Simulation summary

| Crystal | System | Method | Remark | Result |
|---|---|---|---|---|
| amorphous SiOCN with 11% H (modelled as Si40O40N18C10H14) | reaction Si-N + H2S → Si-SH + H-N of one molecule with one Si-N bond, at one 1.74 Å bond picked as typical, with the attacked Si bonded to 3 O and 1 N, and the leaving N to 1 H and 2 Si at angles of 107° and 139° to the bond | r2SCAN+rVV10 | barely checked against measurements; the glass is a bond-switching model; probably about 0.2 eV too low, to judge by coupled cluster on molecules; the attacked bond doesn't fully break | energy of the activated complex relative to the free gas and the bare glass 2.19 eV; barrier to reaction from the molecule's energetically most favourable state beside the bond 2.62 eV |
| amorphous phase of GeSe | reaction Ge-Se + HF → Ge-F + H-Se of one molecule with one Ge-Se bond, site-averaged over 3 representative bonds | rev-vdW-DF2 on r2SCAN+rVV10 geometries | barely checked against measurements; a learned potential made the glass; probably about 0.2 eV too low, to judge by coupled cluster on molecules; many such bonds gave no path; at some sites the attacked bond doesn't fully break | energy of the activated complex relative to the free gas and the bare glass 1.04 eV; barrier to reaction from the molecule's energetically most favourable state beside the bond 1.06 eV |
| Si0.5Ge0.5(100)-(2×1), with one Cl on each dimer atom | etch step (*Ge)2SiCl2 + Cl(g) → (*Ge)SiCl3 + *Ge• (Cl• breaking the Si-Ge back bond, from the Si side; once the site has reacted with 1 Cl2), at a site where one Si atom starts bonded to Cl at 2.03, Cl at 2.09, Ge at 2.37, Ge at 2.43 Å, 1.22 nm² cell | rev-vdW-DF2//r2SCAN+rVV10 | r2SCAN+rVV10 missed its lab check on barriers; a higher saddle may lie on the way; includes the strain of a crowded layer; one random arrangement of the alloy; semilocal DFT tends to lower or remove radicals' barriers; the path was followed in a higher electronic state; the saddle covers only a later part of the step; the saddle may be that of another motion; without the halogen atom's spin-orbit coupling | transition-state energy relative to the separated reactants -0.57 eV |
| fluorinated hexagonal wurtzite (P6_3mc) ZnO(10-10) with 11.9 F/nm² | ligand transfer F* + CH3COCl → Cl* + CH3COF, which hands Cl to a top Zn atom (originally bonded to 4 F and 1 O), surface area of 1.34 nm² per cell | RPBE//r2SCAN+rVV10 | r2SCAN+rVV10 missed its lab check on barriers; a higher saddle may lie on the way; the barrier may be largely the molecule's release from another site; the surface is metastable, as it has a lower form | transition-state energy relative to the separated reactants 0.99 eV; reverse barrier from the adsorbed products 1.12 eV |
| SiO2 (amorphous, densified) | reaction Si-O + HCl → Si-Cl + H-O of one molecule with one Si-O bond, single typical site: bond length 1.62 Å, Si under attack with 4 O neighbors, departing O with 2 Si neighbors and a bond angle of 137° | r2SCAN+rVV10 | barely checked against measurements; the glass is a bond-switching model; probably about 0.2 eV too low, to judge by coupled cluster on molecules; the highest of 2 saddles | energy of the activated complex relative to the free gas and the bare glass 2.58 eV; barrier to reaction from the molecule's energetically most favourable state beside the bond 1.26 eV |
| amorphous Si44O66 (SiOₓ, x = 1.5) | reaction Si-O + HCl → Si-Cl + H-O of one molecule with one Si-O bond, for one 1.63 Å Si–O bond selected for low product energy, attacked Si coordinated by 4 O, leaving O by 2 Si, Si–O–Si angle 153° | r2SCAN on r2SCAN+rVV10 geometries | barely checked against measurements; the glass is a bond-switching model; probably about 0.2 eV too low, to judge by coupled cluster on molecules | energy of the activated complex relative to the free gas and the bare glass 1.42 eV; barrier to reaction from the molecule's energetically most favourable state beside the bond 1.23 eV |
| amorphous phase of Nb2O5 | reaction Nb-O + NH3 → Nb-NH2 + H-O of one molecule with one Nb-O bond, minimum over the sampled bonds of this type | r2SCAN+rVV10 | barely checked against measurements; a learned potential made the glass; probably about 0.2 eV too low, to judge by coupled cluster on molecules; the search is unsure in glasses with a metal | energy of the activated complex relative to the free gas and the bare glass -0.27 eV |
| amorphous Zn2SiO4 | reaction Zn-O + H2 → Zn-H + H-O of one molecule with one Zn-O bond, at one 3.36 Å bond picked for a low transition state, with the attacked Zn bonded to 3 O, and the leaving O to 1 Si and 2 Zn at angles of 65°, 113° and 139° to the bond | PBE0-D3(BJ) on r2SCAN+rVV10 geometries | barely checked against measurements; a learned potential made the glass; other bonds change too; probably about 0.2 eV too low, to judge by coupled cluster on molecules; the search is unsure in glasses with a metal; reducing the cations instead may be far more favourable; the attacked bond doesn't fully break; a higher saddle may lie on the way; counted from a lower form of the glass | energy of the activated complex relative to the free gas and the bare glass 0.01 eV |
| amorphous porous organosilicate (SiCOH) with a 2:3 molar ratio of methyl groups to silicon (Si27C18O45H54 structural model) | reaction Si-CH3 + H2S → Si-SH + CH4 of one molecule with one Si-CH3 bond, attack on Si bonded to 3 O and 1 C, cleaving one 1.84 Å bond to C that carries 3 H and 1 Si, at 109°, 111° and 113° to that bond, site chosen for low product energy | r2SCAN+rVV10 | barely checked against measurements; the glass is a bond-switching model; probably about 0.2 eV too low, to judge by coupled cluster on molecules | energy of the activated complex relative to the free gas and the bare glass 2.52 eV; barrier to reaction from the molecule's energetically most favourable state beside the bond 2.88 eV |
| β-Si3N4(0001) with 6.0 NH2 and 6.0 NH per nm² | etch step (*N)2(*NH)Si(CH3) + HCl(g) → (*N)2(*NH)SiCl + CH4(g) (HCl replacing CH3), 1.50 nm² cell | HSE06-D3(BJ)//r2SCAN+rVV10 with a CCSD(T) cluster correction | r2SCAN+rVV10 missed its lab check on barriers; a higher saddle may lie on the way; the saddle may be that of another motion | transition-state energy relative to the separated reactants 1.24 eV; reverse barrier from the adsorbed products 2.64 eV |
| amorphous Si40O70 (SiOₓ, x = 1.75) | reaction Si-Si + HBr → Si-Br + H-Si of one molecule with one Si-Si bond, at one 2.37 Å bond selected for low transition-state energy, attacked Si coordinated by 3 O and 1 Si, leaving Si by 3 O and 1 Si, its other bonds at 107°, 110° and 112° to the breaking bond | PBE0-D3(BJ) on r2SCAN+rVV10 geometries | barely checked against measurements; the glass is a bond-switching model; other bonds change too; probably about 0.2 eV too low, to judge by coupled cluster on molecules | energy of the activated complex relative to the free gas and the bare glass 1.03 eV; barrier to reaction from the molecule's energetically most favourable state beside the bond 1.22 eV |
| amorphous phase of InGaZnO4 | reaction In-O + H2S → In-SH + H-O of one molecule with one In-O bond, site-averaged over 2 representative bonds | PBE0-D3(BJ) on r2SCAN+rVV10 geometries | barely checked against measurements; a learned potential made the glass; probably about 0.2 eV too low, to judge by coupled cluster on molecules; the search is unsure in glasses with a metal; many such bonds gave no path; the molecule may have easier ways to react; at some sites the attacked bond doesn't fully break | energy of the activated complex relative to the free gas and the bare glass 3.14 eV |
| a-SiO2 with OH:Si = 1:6 (Si36O75H6 cell) | reaction Si-OH + CH3OH → Si-OCH3 + H2O of one molecule with one Si-OH bond, at one 1.61 Å bond selected for a low transition-state energy, attacked Si coordinated by 4 O, leaving O by 1 H and 1 Si, Si–O–H angle 120° | rev-vdW-DF2 on r2SCAN+rVV10 geometries | barely checked against measurements; the glass is a bond-switching model; probably about 0.2 eV too low, to judge by coupled cluster on molecules | energy of the activated complex relative to the free gas and the bare glass 0.42 eV; barrier to reaction from the molecule's energetically most favourable state beside the bond 0.88 eV |
| fluorinated (111) facet of bixbyite In2O3 carrying 3.4 F per square nanometre | ligand transfer F* + SnCl4 → Cl* + SnFCl3, which hands Cl to a top In atom (originally bonded to 3 O and 3 F), surface area of 1.78 nm² per cell | RPBE//r2SCAN+rVV10 | r2SCAN+rVV10 missed its lab check on barriers; a higher saddle may lie on the way; the barrier may be largely the molecule's release from another site | transition-state energy relative to the separated reactants 1.17 eV; reverse barrier from the adsorbed products 0.97 eV |
| amorphous GeS2 | reaction Ge-S + H2S → Ge-SH + H-S of one molecule with one Ge-S bond, mean over 3 typical bonds | r2SCAN+rVV10 | barely checked against measurements; a learned potential made the glass; probably about 0.2 eV too low, to judge by coupled cluster on molecules | energy of the activated complex relative to the free gas and the bare glass 1.19 eV; barrier to reaction from the molecule's energetically most favourable state beside the bond 0.98 eV |
| amorphous Al2SiO5 | reaction Al-O + H2 → Al-H + H-O of one molecule with one Al-O bond, lowest found in a search over such bonds | PBE0-D3(BJ) on r2SCAN+rVV10 geometries | barely checked against measurements; a learned potential made the glass; probably about 0.2 eV too low, to judge by coupled cluster on molecules; the search is unsure in glasses with a metal | energy of the activated complex relative to the free gas and the bare glass 0.58 eV |